DFT results

Cd₅HgS₃Te₃ in P3m1, No. 156, I substituting for Te (I_Te) (site 2 of 3), 1 in 9 by PET-OMat-S (machine-learned potential) -> ΔE_sub -0.08 eV
TaWMoN₃ in R3, No. 146, Pb substituting for W (Pb_W), under +0.75% of biaxial strain in the (0001) plane, 1 in 4 by PET-OMat-S (machine-learned potential) -> ΔE_sub 4.31 eV
Pt₂CuAl in P4/mmm, No. 123, Ga substituting for Al (Ga_Al), 1 in 8 by DFT (PBE) -> ΔE_sub 0.90 eV
MoWSSe₃ in P3m1, No. 156, Br substituting for Se (Br_Se) (site 3 of 3), 1 in 12 by DFT-LDA (remark: doubtful: it includes the strain energy of another functional's geometry) -> ΔE_sub 0.56 eV
MgAu₂Al in P6₃/mmc, No. 194, Ga substituting for Al (Ga_Al), 1 in 8 by DFT (PBE) -> ΔE_sub 0.32 eV
ordered WSe₀.₅Te₁.₅ in P3m1, No. 156, Sb substituting for Te (Sb_Te) (site 3 of 3), 1 in 12 by DFT-LDA (remark: doubtful: it includes the strain energy of another functional's geometry) -> ΔE_sub 1.09 eV
β-Si3N4 in P63/m, Al substituting for Si, 1 in 12 by DFT (r2SCAN) -> ΔE_sub 1.42 eV
rutile SnO2 in P42/mnm, Cl substituting for O, 1 in 32 by DFT-LDA (remark: doubtful: it includes the strain energy of another functional's geometry) -> ΔE_sub 2.89 eV
W2MoGeSi5 in P1, Pb substituting for Ge, 1 in 4 by DFT (PBE) (remark: doubtful: it includes the strain energy of another functional's geometry) -> ΔE_sub 3.33 eV
ordered MgS₀.₅Se₀.₅ in C2/m, No. 12, P substituting for S (P_S), under -2.4% of biaxial strain in the (11-20) plane ({110} on the underlying cubic axes), 1 in 9 by DFT (r2SCAN) (remark: doubtful: it includes the strain energy of another functional's geometry) -> ΔE_sub 3.18 eV
bcc Fe in Im-3m, Zn substituting for Fe, 1 in 32 by DFT (PBEsol) -> ΔE_sub 0.34 eV
WSSe in P3̄m1, No. 164, P substituting for S (P_S), 1 in 8 by PBE+D3(BJ) -> ΔE_sub 1.72 eV